Simulation summary

## amorphous HfO₂ with 6.7 OH/nm² after Mo(cht)(CO)₃ → Mo(cht)(CO)₂* + CO, reaction Mo(cht)(CO)2* + H2 → MoH(cht)(CO)2* + H* (with that H on an atom that held the fragment, with further changes of bonds), 1.19 nm² cell, gas at 10 Pa
transition-state theory on rev-vdW-DF2//r2SCAN+rVV10 results
remark: not checked against measurements; one patch of a glass that a learned potential made; other bonds change too; the precursor's own reaction is doubtful; the reference surface relaxed to a lower form; the saddle may be that of another motion; the surface rearranged as it relaxed; with estimated vibrations
log10 of the first-order rate constant for reaction of the adsorbed species, in s⁻¹, at 250 °C: 2.7